Q: What does WC give for Ni at the Si position (site 1 of 2) in β-B3Si (substituted fraction x = 1/8) (remark: doubtful: it includes the strain energy of another functional's geometry)?
A: The ΔE_sub is 2.2 eV.

Q: What does PBEsol give for K4InBr5 (space group I4/m)?
A: The heat of formation is -1.6 eV atom⁻¹.

Q: What does HSE06 give for Ti at the Zn position (site 1 of 3) in tetragonal Zn3P2 (substituted fraction x = 1/24) (remark: doubtful: the run may have ended in a false, metastable or unconverged electronic or spin state)?
A: The computed widest DOS gap near the Fermi level EF is 0.445 eV and the computed occupied-unoccupied gap is 0.000 eV.
Experiment gives undoped Zn3P2 (tetragonal, P42/nmc) a band gap of 1.5 eV (direct).

Task: estimate the r2SCAN result for the (100) surface of NbMoN (space group P4/nmm, no. 129) (7.7 Å slab).
Answer: density of states within about 0.2 eV of the Fermi energy 0.645 states/eV per atom

Q: What does r2SCAN+rVV10 give for the (110) surface of IrCo2Ni2Al5 (space group P4mm, no. 99) (4.1 Å slab) (remark: doubtful: it includes the strain energy of another functional's geometry)?
A: The surface energy γ is 2.3 J/m2.

Q: What does LDA give for a neutral Sn vacancy (site 1 of 2) in SnSi5 (space group P3m1) (36-atom cell)?
A: The density of states within about 0.4 eV of the Fermi energy is 0.174 states/eV per atom.

Q: What does HSE06 give for Cs2BiCl5 (space group I4mm)?
A: The computed widest DOS gap near the Fermi level EF is 4.320 eV and the computed occupied-unoccupied gap is 4.320 eV.

Task: estimate the rev-vdW-DF2 result for a freestanding sheet of h-BN (N = 3 layers).
Answer: CBM depth below vacuum 1.7 eV
Experimentally, BN (cubic, F-43m) has an electron affinity of -0.3 eV.

Task: estimate the rVV10 result for a sheet of ZrSn2Se6 (space group R-3) (2 layers) (remark: doubtful: the cells may differ in a second way, such as a distortion that only some of them made, so their differences needn't come from the stated change).
Answer: cleaving energy 0.4 J/m2

Q: What does r2SCAN+rVV10+SOC give for Sn at the Al position (site 3 of 5) in Ba2Al7Ge (space group P-4m2, no. 115) (substituted fraction x = 1/28)?
A: The density of states within about 0.4 eV of the Fermi energy is 0.255 states/eV per atom.

Task: estimate the PBEsol result for Co8Al (space group I4/mmm, no. 139).
Answer: bulk modulus B0 221 GPa

Q: What does TM give for the (010) surface of RhZn2Ga (space group P21/m) (8.3 Å film)?
A: The density of states within about 0.2 eV of the Fermi energy is 0.472 states/eV per atom.

Task: estimate the HSE12s result for the (10-11) surface of Ni2H (space group P-3m1, no. 164) (9.6 Å slab).
Answer: density of states within about 0.2 eV of the Fermi energy 0.147 states/eV per atom, DOS spin polarization near EF -8.53 % and maximum atom-resolved spin moment 0.978 Bohr magnetons

Q: What does r2SCAN give for the (110) surface of La2Fe2P2N (space group C2/m, no. 12) (10.4 Å slab)?
A: The computed Eg is 0.0 eV.

Task: estimate the PBEsol result for the (11-20) surface of Ru5Co2 (space group R-3m, no. 166) (4.0 Å slab).
Answer: work function φ 4.5 eV

Task: estimate the vdW-DF-cx result for a neutral Ce-site vacancy in CeNiAs (space group P-6m2, no. 187) (24-atom supercell, referenced to the pure elements) (remark: doubtful: it includes the strain energy of another functional's geometry).
Answer: defect formation enthalpy ΔHf 3.8 eV

Task: estimate the rVV10 result for ZrV2Te6 (space group C2/m, no. 12).
Answer: bulk modulus B0 34 GPa

Q: What does SevenNet-0 (machine-learned potential) give for the (10-10) surface of MgYTl (space group P-62m) (19.4 Å film)?
A: The surface energy γ is 0.8 J/m2.

Task: estimate the PBEsol result for Pb at the Bi position in HfZrBi (space group Pnma, no. 62) (substituted fraction x = 1/8).
Answer: density of states within about 0.4 eV of the Fermi energy 0.829 states/eV per atom

Q: What does r2SCAN-L give for Sc8Ir4ZnIn (space group C2/m, no. 12) (remark: doubtful: it includes the strain energy of another functional's geometry)?
A: The ΔE_mix vs. R-3m Sc4Ir2In and R-3m Sc4Ir2Zn is 6.316 meV atom⁻¹.

Q: What does vdW-DF-C09 give for CuS2 (space group R-3m, no. 166)?
A: The density of states within about 0.2 eV of the Fermi energy is 0.414 states/eV per atom and the mean magnitude of the group velocity on the Fermi surface is 6.264 10⁵ m/s.

Task: estimate the r2SCAN result for a neutral Ti-site vacancy (site 2 of 2) in WTi3O8 (space group C2/m, no. 12) (36-atom supercell, referenced to the pure elements) (remark: doubtful).
Answer: defect formation enthalpy ΔHf 4.1 eV

Q: What does r2SCAN+rVV10 give for the (110) surface of Heusler MnPd2Sn (4.5 Å slab)?
A: The magnetic moment per atom is 1.2 μB/atom.

Task: estimate the r2SCAN+SOC result for Cd at the Bi position in LaCu2BiO2Se2 (space group P4mm, no. 99) (substituted fraction x = 1/4) (remark: doubtful: it includes the strain energy of another functional's geometry).
Answer: ΔE_sub -0.2 eV

Q: What does PBEsol+DMFT give for a neutral W-site vacancy in WMo2CrN4 (space group P-6m2, no. 187) (supercell of 32 atoms)?
A: The long-time d-shell moment in the paramagnet (maximum over sites) is 0.562 Bohr magnetons and the max. d-shell μ_inst is 1.972 Bohr magnetons.

Task: estimate the LC-ωPBE result for a neutral P interstitial in CaGeP2O8 (space group C2/c) (48-atom cell) (remark: doubtful).
Answer: computed widest DOS gap near the Fermi level EF 7.466 eV

Task: estimate the TM result for Pt at the Pd position in B20 PdAl (substituted fraction x = 1/16).
Answer: density of states within about 0.4 eV of the Fermi energy 0.275 states/eV per atom

Task: estimate the HISS result for the (110) surface of TaNbMoMn (space group P4mm, no. 99) (13.2 Å slab).
Answer: computed Eg 0.0 eV

Q: What does PBEsol give for ScNbO4 (space group I41/a)?
A: The onset of the high-absorption region (α ≥ 10/μm) is 3.760 eV, the 589 nm reflectivity is 19.79 %, the real part of the complex refractive index at 589 nm is 2.603, the k at 589 nm is 0.000, the real part of the complex refractive index at 193 nm is 2.741 and the k at 193 nm is 1.658.

Task: estimate the r2SCAN result for the (101) surface of Sc5Ag4Zn (space group P4/mmm, no. 123) (9.9 Å slab).
Answer: average nearest-neighbor distance 2.864 Å, geometric slab thickness excluding atomic radii 9.079 Å and minimum distance between any two atoms 2.797 Å

Q: What does rMS-RPBEl give for S at the O position (next to 1 Fe) in K2NaFeO3 (space group Cmme, no. 67) (substituted fraction x = 1/12) (remark: doubtful: it includes the strain energy of another functional's geometry)?
A: The ΔE_sub is 1.1 eV.

Q: What does HSE06 give for Ag at the Cu position in Hf3Cu2Zn3 (space group P-62m, no. 189) (substituted fraction x = 1/6)?
A: The density of states within about 0.4 eV of the Fermi energy is 0.564 states/eV per atom.